Simulation summary

* (42-63) twin boundary in ruthenium with the hexagonal close-packed structure: DFT (PBEsol) (remark: not checked against measurements) work of separation per unit area 5.38 J m⁻²
* diamond cubic silicon, Hf interstitial defect (Hf<sub>i</sub>), charge 0, spin 1, about C3v symmetry, nucleus: Si with 4 Si at 2.33 to 2.48 Å and 1 Hf at 2.82 Å, 2.82 Å from the atom with the most spin, mean of 3 alike: r2SCAN on HSE06 geometries (remark: the ground state is unsure; sensitive to the k-mesh) spin density integrated over the atom's Voronoi cell 0.071 electrons
* Pbcn ZrO<sub>2</sub> (110) slab in vacuum (3 cation layers), indexed on a 5.0 × 5.6 × 5.2 Å cell, bare: r2SCAN+rVV10 (remark: this method missed its lab check; the Pbcn crystal isn't quite a minimum; it may have no barrier to the lower form; only metastable) cation interlayer relaxation Δd_1,2 vs. bulk (counted from the surface inward, top and bottom averaged) -2.9 %
* amorphous form of InGaZnO<sub>4</sub>, H atom (neighbours Zn at 1.61 Å (which has 4 O), Zn at 1.77 Å (4 O); nearest O at 2.41 and 2.44 Å) at interstitial H (charge -1; as H on metal; nearest metals Zn at 1.6 Å, Zn at 1.8 Å, In at 2.7 Å, In at 2.7 Å and Zn at 3.2 Å): DFT (r2SCAN) (remark: such values missed their lab check, which had only other elements; a learned potential made the glass; usually not the lowest form at this charge; includes a lasting rearrangement of the glass) C_Q(²H) 0.063 MHz, EFG asymmetry parameter η 0.31
* clean 2×1-reconstructed Si(001) surface with one P impurity just beneath the reaction site, reaction PH3(g) → PH2* + H* (dissociative adsorption) at the two atoms of one dimer (bare Si and bare Si), 2.36 nm² cell: r2SCAN+rVV10 length of the newly formed P-Si bond in the product 2.27 Å, length of the newly formed H-Si bond in the product 1.49 Å
* amorphous In-Ga-Zn-O (In:Ga:Zn = 2:1:2), In atom (with a share of the trapped electrons; neighbours O at 2.12, 2.19, 2.39 and 2.42 Å; nearest metal In at 3.10 Å; 1.85 Å from the defect) at an O vacancy (charge 0; the missing O was bonded to 3 In; nearest metals In at 1.8 Å, In at 1.9 Å, In at 2.5 Å, In at 3.2 Å and Zn at 3.5 Å): LAK ΔSCF on r2SCAN geometries (remark: not checked against measurements; a learned potential made the glass) In 3d core-level shift (CLS) from the mean In binding energy in the pristine film -0.51 eV
* amorphous SiO<sub>2</sub> network, one NO molecule, at one cell's lowest site, centred 2.97 Å from the nearest atom of the undisturbed glass, closest contact N to O 2.87 Å: r2SCAN on r2SCAN+rVV10 geometries (remark: not checked against measurements; a learned potential made the glass; the search can miss sites where the gas takes an electron or reacts) solution energy (relative to the free gas, negative if bound) -0.09 eV
* vacant O site with nitrogen introduced, located close to where amorphous Al<sub>2</sub>O<sub>3</sub> meets the (001) face of bixbyite In<sub>2</sub>O<sub>3</sub>, 5.2 Å into the amorphous Al2O3 from interface 1: hybrid DFT (HSE06) (remark: one site in one model) M<sub>tot</sub> (spin) for charge state +3 2 μ_B, shortest bond distance from the N atom, to a neighbouring O, charge state +3 1.248 Å, q<sub>IAO</sub>(N), charge state +3 -0.03 e, largest atomic Hirshfeld spin population, on N, charge state +3 1.23 μ_B
* interstitial O in a stack of orthorhombic Hf0.5Zr0.5O2 between TiN(111) electrodes with 5.6 more O per nm², 1.2 Å from the electrode's outer plane at interface 1, 6.3×10¹³ per cm²: LAK (remark: one site in one model; the defect moves or rebonds away from this site) number of electrons donated to the metal gate by the defect, Bader partitioning -0.02, Bader effective charge of the O atom (negative = electrons gained) -1.41 e
* 4H-SiC (P63mc) with N on 6.25% of the Si sites (3.0×10²¹ cm⁻³), periodic array of neutral dopants, site beside 4 C (quasi-cubic), at the undoped r2SCAN lattice, second-lowest competing form, site symmetry 3m: DFT (r2SCAN) (remark: not checked against measurements) energy relative to the preferred form with site symmetry m 0.25 eV, average N nearest-neighbor distance 1.806 Å, shortest N nearest-neighbor distance 1.646 Å, longest first-neighbour distance around the nitrogen atom 1.859 Å, displacement of the N atom from its ideal lattice site 0.07 Å
* an extra Sr atom in amorphous Al2O3, Fermi level at mid-gap: DD-PBE0 on r2SCAN geometries (remark: not checked against measurements; a learned potential made the glass) equilibrium charge state 2 e
* the reaction CH2NH2* → CH2NH* + H* on Mo/Si-terminated tetragonal MoSi2(110): rev-vdW-DF2 d<sub>TS</sub>(N-H), breaking bond 1.32 Å, abs(ν<sub>imag</sub>) at the TS, rigid slab 1200 cm⁻¹, net Bader charge of the adsorbate at the transition state -1.06 e, zero-point energy correction to the forward activation energy -0.21 eV
* I atom elimination from AlBr<sub>2</sub>I upon gas-phase electron capture to leave the AlBr<sub>2</sub>⁻ anion: CCSD(T)//ωB97X-D3(BJ) (remark: not checked against measurements) thermochemical threshold at 0 K 0.87 eV
* gaseous AuF2, name: gold difluoride: binary-encounter-Bethe (BEB) theory on Hartree-Fock orbitals with an ωB97M-V threshold (remark: not checked against measurements; its ionization threshold is unsure; Hartree-Fock's electronic state may differ from DFT's) total ionization cross section at an incident electron energy of 200 eV 6.04 Å², total ionization cross section at an incident electron energy of 500 eV 3.98 Å², total ionization cross section at an incident electron energy of 1000 eV 2.53 Å²
* dissociation of an isolated GaBr<sub>2</sub>I molecule into GaBrI and Br⁻ upon capture of a free electron: PBE0-D3(BJ)//ωB97X-D3(BJ) (remark: not checked against measurements) thermochemical threshold at 0 K 0.15 eV
* gas-phase reaction Te(OtBu)2 → Te(OH)(OtBu) + Me2C=CH2: transition-state theory on CCSD(T)//PBE0-D3(BJ) (remark: not checked against measurements) decadic logarithm of k∞ in s⁻¹ at a temperature of 200 °C -10.9, decadic logarithm of k∞ in s⁻¹ at a temperature of 300 °C -6.5, decadic logarithm of k∞ in s⁻¹ at a temperature of 400 °C -3.4